Computed values

According to DLPNO-CCSD(T)/CBS//B3LYP-D4 plus ωB97M-V/SMD solvation, the aqueous cleavage of the Si-C bond of Si(OH)3-CH3 (a cluster model of a low-k organosilicate) by water (4 further explicit waters, in pure water, direct path with no adduct) (remark: this method missed its lab check) has a Gibbs energy of the reactant complex relative to the separated reactants (25 °C) of 16.9 kJ/mol, a Gibbs energy of the transition state relative to the separated reactants (Si-O forms, Si-C breaks and 2 H transfers, 25 °C) of 219.0 kJ/mol and a Gibbs energy of the product complex relative to the separated reactants (25 °C) of -70.8 kJ/mol.

According to LC-ωPBE-D3(BJ)/SMD//B3LYP-D4, H3PO4-promoted hydrolysis of the boron–nitrogen bond of B(NH2)2-NHB(NH2)2, a cluster model of BN, in water (associative pathway, 3 additional explicit waters, etchant concentration 1 mol/L) (remark: this method missed its lab check) has a Gibbs energy of the reactant complex relative to the separated reactants (25 °C) of -3.7 kJ/mol, a Gibbs energy of the first transition state relative to the separated reactants (B-O forms and H transfer, 25 °C) of 22.4 kJ/mol, a Gibbs energy of the first intermediate relative to the separated reactants (adduct, 25 °C) of -28.5 kJ/mol, a Gibbs energy of the second transition state relative to the separated reactants (H transfer, 25 °C) of -29.7 kJ/mol, a Gibbs energy of the second intermediate relative to the separated reactants (adduct, 25 °C) of -64.9 kJ/mol and a Gibbs energy of the third transition state relative to the separated reactants (H transfer, 25 °C) of -57.0 kJ/mol.